Simulation summary

amorphous phase of InGaZnO4 (270 K/ps quench), Zn atom (bonded to 4 O; 3.96 Å from the defect) at interstitial H (charge +1; as a hydroxyl; nearest metals Zn at 2.5 Å, Ga at 2.6 Å, In at 2.6 Å, Zn at 2.9 Å and In at 3.1 Å); LAK on r²SCAN geometries (remark: such values missed their lab check; a learned potential made the glass; the sign means little, as η is near 1); quadrupole coupling C_Q of ⁶⁷Zn -27.0 MHz